Calculated properties

| Crystal | Symmetry | System | Functional | Remark | Result |
|---|---|---|---|---|---|
| hydroxyl-covered monoclinic ZrO2(-111) with a bridging OH density of 4.5 × 10¹⁴ cm⁻² | - | Si atom (bonded to 4 F, and to 2 O of the surface) of intact adsorbed SiF4, adsorbate coverage of 0.75 per nm² | PBEsol ΔSCF on r²SCAN+rVV10 geometries | its lab check passed, but had no case like this; a bond of the surface opens | Si 2p3/2 core ionization energy (relative to the vacuum level of the surface with no adsorbate, calibrated using one experimental peak) 107.65 eV |
| α-cristobalite SiO2(101) surface with 4.9 single silanols/nm² | - | etch step (*O)3Si(CH3) + Cl(g) → (*O)3Si(CH2•) + HCl(g) (Cl• taking H), simulation box with 1.63 nm² in-plane area | r²SCAN+rVV10 | without the halogen atom's spin-orbit coupling | zero-point energy difference, transition state minus isolated reactants -0.19 eV; zero-point contribution to the adsorption energy of the reactant -0.09 eV; zero-point correction ΔE_ZPE to the energy of reaction from isolated reactants to isolated products -0.19 eV |
| AlP (F-43m) with a substitutional beryllium concentration of 1.5×10²¹ cm⁻³ (6.25% of the aluminum sublattice) | - | periodically repeated neutral dopants, lattice constants fixed at the undoped r2SCAN values, no SOC | TASK on r²SCAN geometries | not checked against measurements | impurity scattering potential for holes (rms matrix element times cell volume) at q = 0.81 Å⁻¹ and 0.16 eV from the valence band edge 42 eV Å³ |
| aniline adsorbed on clean IrO2(110) | - | adsorbed without dissociation, 0.83/nm² | r²SCAN+rVV10 | the thin slab distorts | net Bader charge of the adsorbate 0.46 e; change in work function on adsorption (ΔΦ) -1.31 eV |
| wurtzite-phase AlN(0001) layer between two aluminum (111) contacts held at the same potential | - | 8 cation planes thick, fcc Al strained to fit the film, abrupt single-domain model, polarized from bottom to top, with one N vacancy in the layer of cation plane 5 from the bottom, one per 58 Å², neutral cell | LDA on r²SCAN+rVV10 geometries | not checked against measurements; an electrode reconstructed | uncorrected E_form per vacancy with μ set by N2 at 0 K 5.81 eV |
| amorphous In2O3 network | - | reaction In-O + H2 → In-H + H-O of one molecule with one In-O bond, one typical site: 2.24 Å bond, attacked In with 6 O neighbors, leaving O with 4 In neighbors, angles to the bond 97°, 99° and 111° | r²SCAN on r²SCAN+rVV10 geometries | not checked against measurements; a learned potential made the glass; the search is unsure in glasses with a metal | pre-reactive complex energy relative to the separated reactants (free molecule and empty glass) 1.52 eV |
| amorphous mixed oxide of indium, gallium and zinc in the atomic proportions 2:3:1 | - | In atom (bonded to 5 O; to 6 O without the defect; 2.83 Å from the defect) at an O vacancy with one H 3.4 Å away (charge -1; as H on metal; the missing O was bonded to 2 In, 1 Ga and 1 Zn; the metals nearest to the vacant site are In at 1.5 Å, In at 1.8 Å, In at 2.6 Å, In at 2.8 Å and Ga at 3.4 Å) | r2SCAN meta-GGA | not checked against measurements; a learned potential made the glass; metals trap two of the electrons, and in HSE06 such forms are almost never as stable as charge +1; without the cell's charged background, about 0.2 eV higher per unit of positive charge; with the core hole its sign may differ | In 1s binding energy shift in the initial-state approximation, relative to the In mean in the pristine film 0.12 eV; defect-induced initial-state shift in the In 1s binding energy of the same atom 0.23 eV |
| product complex (PC) for the ligand exchange Sn(CH3)Cl3(g) + Al(CH3)3(g) → Sn(CH3)2Cl2(g) + Al(CH3)2Cl(g) | - | multiplicity: singlet | ωB97X-D3(BJ) | - | Sn–Cl distance (bond broken in the reaction) 2.98 angstrom; Mayer bond index of the Sn-Cl bond that the reaction cleaves 0.24; Al–C distance (bond broken in the reaction) 4.10 angstrom; Mayer bond index of the Al-C bond that the reaction cleaves 0.00; tin–carbon distance for the bond that the reaction forms 2.10 angstrom; Mayer bond index of the Sn-C bond that the reaction creates 1.11 |
| the reaction CH3CH(CH3)NCCH2* → CH3C(CH3)NCCH2* + H* on Al/Cu-terminated η2-CuAl(001) (axes b < c < a) | - | - | rev-vdW-DF2 | not checked against measurements | ΔrE for separately adsorbed species 0.75 eV |
| zinc-blende GaAs | No. 216 | nearest-neighbor Ga_As–Li_i pair, charge -1, atom: Ga with 4 Ga at 2.34 to 2.41 Å and 1 Li at 2.43 Å, part of the defect | r²SCAN ΔSCF | such values missed their lab check, which had only other elements; one k-point can split like atoms by about 0.3 eV | binding-energy shift of the Ga 2p photoemission peak from its position in the defect-free material -1.81 eV; initial-state term of ΔEB(Ga 2p) (defective minus perfect crystal) -1.42 eV; final-state relaxation contribution to the Ga 2p BE shift from the perfect-lattice value -0.39 eV |
| zircon-type ZrSiO4 | - | nearest-neighbor N_O–Y_Zr pair, q = 0, S = 1, approx. Cs point group | r²SCAN on HSE06 geometries | such values missed their lab check; not corrected for spin contamination; values under 150 MHz may be the supercell's | DSS 44646 MHz; unsigned ZFS E value (electron spin dipolar term only) 125 MHz |
| the reaction SiBr2CH3* → CH3* + SiBr2* on Si-terminated hexagonal MoSi2(10-11) | - | - | harmonic transition-state theory on optB88-vdW//rev-vdW-DF2 | the same calculation in rev-vdW-DF2 missed its lab check on barriers; only an estimate, as no saddle converged | log10 k_fwd (s⁻¹) at 200 °C 4.9; log10 k_fwd (s⁻¹) at 300 °C 6.2; log10 k_fwd (s⁻¹) at 400 °C 7.1; common logarithm of the rate constant of the back reaction in s⁻¹ per site, at 300 °C and unit coverages 2.5 |
| AlN constrained to the flat-layered hexagonal structure and containing 12.5% Mg on a cation basis plus compensating V_N on 4.17% of the N sublattice | - | fully relaxed Al42Mg6N46 supercell, one special quasi-random structure | DFT (PBEsol) | not checked against measurements | ΔE relative to wurtzite 107.3 meV per formula unit |
| clean (10-10) surface of AlN | - | O atom (bonded to C, and to Al of the surface; O-C 1.33 Å, O-surface Al 1.77 Å; one of 2 alike) of intact adsorbed Mo(CO)6, adsorbate coverage of 1.08 per nm² | r²SCAN+rVV10 | a bond of the surface opens | height above the topmost non-hydrogen atom of the adsorbate-free surface 1.5 angstrom |
| hydroxylated anatase TiO2(001) surface (4.7 terminal OH/nm²) | - | F atom (in F3Ti; bonded to Ti; one of 3 alike) of the adsorbed product of the step O-H* + TiF4 → O-TiF3* + HF, adsorbate coverage of 0.78 per nm² | PBEsol ΔSCF on r²SCAN+rVV10 geometries | its lab check passed, but had no case like this; the real surface's full reconstruction is left out; the product may have lower forms | F 1s core ionization energy (relative to the vacuum level of the surface with no adsorbate, calibrated using one experimental peak) 690.02 eV |
| a 4-atom Mg cluster on Al(111) | - | unreacted with the surface | RPBE | the same calculation in r2SCAN+rVV10 missed its lab check | energy difference between heaped or upright and flat-lying structures (former minus latter) 0.63 eV |
| regular Si–O bond near the SiO2/4H-SiC interface on the polar faces, model 3 | - | 0.2 Å into the amorphous SiO2 from interface 1, the Si face, (0001), of 4H-SiC against SiO2, total charge 0, reaction: Si-O + H2 → Si-H + H-O | r²SCAN + harmonic transition-state theory | one path at one site in one model; only H's modes are counted; no tunnelling; not checked against measurements | hydrogen-to-deuterium isotope effect on the forward reaction rate at 125 °C 1.7; hydrogen-to-deuterium isotope effect on the forward reaction rate at 400 °C 1.9; reverse H/D kinetic isotope effect at 125 °C 4.1; reverse H/D kinetic isotope effect at 400 °C 2.6 |
| amorphous mixed oxide of indium, gallium and zinc in the atomic proportions 10:1:1 | - | Ga atom (bonded to 4 O at 1.83 to 1.87 Å), melt-quench model no. 7, without defects | HSE06 on r²SCAN geometries | such values missed their lab check; a learned potential made the glass | ⁷¹Ga quadrupolar coupling constant C_Q -11.0 MHz |
| polar Pca2_1 HfO2(111) slab between the (0001) faces of two rhenium electrodes shorted together | - | 6 cation planes thick, hcp Re strained to fit the film, abrupt single-domain model, polarization counted from cubic fluorite, at the interface that the polarization points toward | r²SCAN+rVV10 | not checked against measurements | distance between the film's outermost cation plane and the first electrode plane 2.89 angstrom; buckling Δz of the first electrode plane 0.33 angstrom; Bader charge per unit area of the electrode half nearer the interface -0.63 e/nm²; mean Bader charge q_Bader of the film's outermost O -1.29 e; z(outermost O) − z(outermost cations) in the film (z pointing outward) 0.75 angstrom |
| the reaction SiHCl3* → SiCl3* + H* on Ni-terminated δ-Ni2Si(100) (axes b < a < c) precovered with 13.4 Si per nm² | - | 1.05 nm² cell | RPBE//rev-vdW-DF2 | the surface itself rearranges; the reactant is unbound in this method, so this means little | activation energy from the adsorbed reactant 0.57 eV |
| gaseous Zn(MeCp)2 | - | name: bis(methylcyclopentadienyl)zinc | G0W0@ωB97X-D3(BJ)//ωB97X-D3(BJ) | not checked against measurements | IE of occupied level 2, numbered from the top with degenerate levels merged 8.3 eV; IE of occupied level 3, numbered from the top with degenerate levels merged 8.5 eV; IE of occupied level 4, numbered from the top with degenerate levels merged 8.8 eV; IE of occupied level 5, numbered from the top with degenerate levels merged 11.9 eV; IE of occupied level 6, numbered from the top with degenerate levels merged 11.9 eV; IE of occupied level 7, numbered from the top with degenerate levels merged 12.2 eV |
| TiN | Fm-3m | cleavage through a sheet of Sc on Ti sites in the (100) plane, 2.79 Sc per nm² or 1 per 4 primitive cells of the plane, neutral cell, cut between atomic planes 2.12 Å apart, with Ti and N outermost on both sides, with Sc on the relaxed surface after cleaving | r2SCAN meta-GGA | - | partial charge on scandium from Bader analysis 1.82 e; closest Sc-N contact 2.164 angstrom; signed perpendicular distance Δz of Sc above the outermost atom of the host 0.03 angstrom |
| amorphous GeO2 network | - | reaction Ge-O + HBr → Ge-Br + H-O of one molecule with one Ge-O bond, bare site, one Ge–O bond (1.75 Å, Ge–O–Ge angle 127°) chosen for a low-lying TS, with 4 O around the Ge to be attacked and 2 Ge around the leaving O | r²SCAN+rVV10 | a learned potential made the glass | net Bader charge of the germanium atom under attack 2.51 e; Bader charge of the leaving oxygen -1.24 e |
| reaction Ru(Me-amd)2(CO)2* → Ru(Me-amd)(CO)2* + Me-amd* on Ru(10-15) precovered with 17.7 Si per nm² | - | 1.69 nm² cell, Me-amd: N,N'-dimethylacetamidinate | harmonic transition-state theory on optB88-vdW//rev-vdW-DF2 | the same calculation in rev-vdW-DF2 missed its lab check on clean surfaces' barriers; the surface itself rearranges; the layer rearranges into a lower form than its reference; the layer is metastable; DFT didn't follow the whole path | common logarithm of the rate constant of the back reaction in s⁻¹ per site, at 300 °C and unit coverages -13.9 |
| hafnon (HfSiO4) | - | nearest-neighbor B_Si–v_O pair, charge 0, spin 1/2, about Cs symmetry, nucleus: Hf with 8 O at 2.12 to 2.29 Å, 6.58 Å from the atom with the most spin | PBEsol on HSE06 geometries | hardly checked against measurements for such a metal; the orbital term is left out, and may be large; the isotropic part lacks core polarization | isotropic hyperfine coupling constant of ¹⁷⁷Hf 21.9 MHz; ¹⁷⁷Hf anisotropic hyperfine parameter b (A∥ = a + 2b) 0.70 MHz |
| Ge(110), with one H on each top Ge atom | - | etch step (*Ge)(*GeH)2Ge• + CHF3(g) → (*Ge)(*GeH)2GeF + CHF2(g) (the dangling bond taking F from CHF3), 1.36 nm² cell | HSE06-D3(BJ)//r²SCAN+rVV10 | its k-points omit Γ, so the gap may be too wide | calculated band gap of the thin slab before the reaction step, including surface states 1.14 eV; slab valence band maximum (VBM) including surface states, relative to vacuum, before reaction -5.04 eV; vacuum-aligned LUMO level of the starting slab -3.90 eV; calculated gap between the highest occupied and lowest unoccupied levels of the thin slab at the TS, including surface states 1.19 eV; calculated band gap Eg of the thin slab after reaction (surface states included, any gas-phase product removed) 2.48 eV; E_HOMO − E_vac of the slab (after the step, any gaseous product desorbed) -5.36 eV |
| 4H-SiC | - | Si_i center, 4H polytype, charge +1, spin 1/2, about C1 symmetry, nucleus: Si with 3 C at 1.84 to 1.86 Å and 6 Si at 2.31 to 2.36 Å, part of the defect, 2.36 Å from the atom with the most spin | HSE06 hybrid DFT | this charge is never the stable one; probably depends on the cell's size; sensitive to the k-mesh; the isotropic part lacks core polarization | ²⁹Si Fermi contact term -20.8 MHz; anisotropic part b of the silicon-29 hyperfine interaction (where A∥ = a + 2b) -2.79 MHz |
| CHNC* dissociation into CH* and CN* on the Al/Ru-terminated RuAl(110) surface | - | - | rev-vdW-DF2 | not checked against measurements | ΔrE for separately adsorbed species -0.97 eV |
| monoclinic (P21/c) HfO2 with Mg on 6.25% of the cation sites and compensating vacancies on 3.12% of the O sites | - | clamped to the polar phase's (001) plane at -2% biaxial strain, in its own lowest orientation, one quasi-random Hf30Mg2O62 cell | r²SCAN+rVV10 | - | crystal density 9.990 g/cm³; effective polar phonon wavenumber 362 cm-1 |
| W | Im-3m | ordered alloy with P on 1 of 16 W sites, neutral W15P cell of symmetry Pm-3m, in tension along [100], other stresses relaxed | r2SCAN meta-GGA | - | transverse strain perpendicular to the loading direction and to [010] at 1% tensile strain -0.3 %; transverse strain perpendicular to the loading direction and to [010] at 2.5% tensile strain -0.8 %; transverse strain perpendicular to the loading direction and to [010] at 5% tensile strain -1.5 %; transverse strain perpendicular to the loading direction and to [010] at 7.5% tensile strain -2.3 %; transverse strain perpendicular to the loading direction and to [010] at 10% tensile strain -3.1 %; transverse strain perpendicular to the loading direction and to [010] at 12.5% tensile strain -3.9 % |
| gas-phase ligand exchange between Pt(CH3)F5 and Al(CH3)3 to form Pt(CH3)2F4 and Al(CH3)2F | - | - | transition-state theory with Eckart tunneling on PBE0-D3(BJ)//ωB97X-D3(BJ) | not checked against measurements; in ωB97M-V at 300 °C it's limited by collisions, so only an upper bound; a species has a lower, rearranged form; a lower saddle may exist; needs a change of spin, so may be far slower; overstated, as the saddle lies below the reactants; the pair may be trapped as a complex; a path in another spin may be far faster; strong spin-orbit coupling is left out; a species is a high-lying triplet, not what would really form | log10 of the high-pressure-limit rate constant (cm³ molecule⁻¹ s⁻¹) for the triplet pathway at 100 °C -9.5; log10 of the high-pressure-limit rate constant (cm³ molecule⁻¹ s⁻¹) for the triplet pathway at 200 °C -9.5; log10 of the high-pressure-limit rate constant (cm³ molecule⁻¹ s⁻¹) for the triplet pathway at 300 °C -9.4; log10 of the high-pressure-limit rate constant (cm³ molecule⁻¹ s⁻¹) for the triplet pathway at 400 °C -9.4 |
| amorphous mixed oxide of indium, gallium and zinc in the atomic proportions 2:1:3 | - | In atom (bonded to 6 O; to 5 O without the defect; 3.88 Å from the defect) at interstitial H (charge -1; as H on metal; nearest metals Zn at 1.7 Å, Zn at 1.7 Å, Zn at 2.5 Å, Zn at 2.7 Å and In at 3.0 Å) | r2SCAN meta-GGA | not checked against measurements; a learned potential made the glass; usually not the lowest form at this charge; includes a lasting rearrangement of the glass; without the cell's charged background, about 0.2 eV higher per unit of positive charge; with the core hole its sign may differ | In 1s binding energy shift in the initial-state approximation, relative to the In mean in the pristine film -0.56 eV; defect-induced initial-state shift in the In 1s binding energy of the same atom -0.72 eV |